First-principles data

| Compound | Space group | System | Method | Remark | Result |
|---|---|---|---|---|---|
| AgAl | R-3m | (10-11) surface, 5.1 Å film | PBE+D3 | doubtful | density of states within about 0.2 eV of the Fermi level 0.353 states/eV per atom |
| ordered Mg0.8Zn0.2O | R-3m | antimony substituting for zinc (Sb_Zn), on 1 of 4 sublattice sites | r2SCAN | doubtful: two programs disagree under PBEsol | substitution energy 5.8 eV |
| NbW2MoSe8 | Pmm2 | neutral Se vacancy (next to 2 Mo and 1 W), 24-atom cell | rev-vdW-DF2 | - | mean outward shift of the defect site's first shell of neighbours -0.036 Å; largest shift of a host atom 0.060 Å |
| SnTiS4(110) | Imma | film thickness 10.2 Å | rSCAN | doubtful: it includes the strain energy of another functional's geometry | surface energy 0.3 J/m2 |
| CuAu-type BiNa | - | titanium substituting for sodium (Ti_Na), on 1 of 16 sublattice sites | PBE | - | substitution energy 0.8 eV |
| Al4CuRu | I422 | zinc substituting for copper (Zn_Cu), on 1 of 4 sublattice sites | PBEsol | - | substitution energy 0.4 eV |
| KSbS2 | C2/c | - | PBEsol | - | volume 29 Å³/atom |
| Mo | - | - | PW91 | - | density of states within about 0.2 eV of the Fermi level 0.622 states/eV per atom; mean Fermi velocity 8.061 10⁵ m/s |